DFT results

Task: estimate the r²SCAN+U result for Cr(PO4)F (P-1, #2).
Answer: elastic stiffness constant C45 21.1 GPa, elastic stiffness constant C46 6.2 GPa and elastic stiffness constant C56 9.5 GPa

Task: estimate the r²SCAN+rVV10 result for Tl2Hg3Br8 (C2/m, #12).
Answer: calculated SOC-corrected minimum direct gap 2.55 eV